Computed values

* 4H-silicon carbide [P6_3mc], Cl-P pair (Cl_{C}–P_{Si}), 4H polytype, charge -1, spin 1/2, on the hexagonal site of C and the quasi-cubic site of Si, about C1 symmetry, nucleus: Si with 4 C at 1.88 to 1.90 Å, 2.67 Å from the atom with the most spin: PBEsol on HSE06 geometries N↑ − N↓ in the atom's Voronoi cell 0.058 electrons
* HfO2 [Pca21], N on O's site next to N on O's site, charge +3, spin 1/2, on the O site with 3 Hf at a mean 2.10 Å and the O site with 4 Hf at a mean 2.18 Å, about C1 symmetry, nucleus: O with 3 Hf at 2.02 to 2.10 Å, 2.87 Å from the atom with the most spin: r²SCAN on HSE06 geometries (remark: the electron may be partly the host's own) N↑ − N↓ in the atom's Voronoi cell 0.016 electrons